{"formula": "Mg1 S2 Zn1", "sg": "P-4m2", "case": "Sb substitutional on S (Sb_S), substitution level 1/16", "xc": "DFT-LDA", "total magnetic moment per cell [μ_B]": 1, "largest local magnetic moment (spin contribution) [μ_B]": 0.676}
{"formula": "In3 Ni2", "sg": "P-3m1", "case": "Au substitutional on Ni (Au_Ni), substitution level 1/12", "xc": "r2SCAN meta-GGA", "energy of substitution [eV]": 0.17}
{"formula": "C1 N5 Nb2 Ti4", "sg": "C2/m", "xc": "PET-OMAD-S (machine-learned potential)", "formation energy [eV per atom]": -1.59}
{"formula": "Pd1 Sb2 Ti5", "sg": "I4/mcm", "case": "(100) surface, t_film = 10.4 Å", "xc": "HSE06 hybrid DFT", "remark": "doubtful: it includes the strain energy of another functional's geometry", "surface energy γ [J/m^2]": 1.54}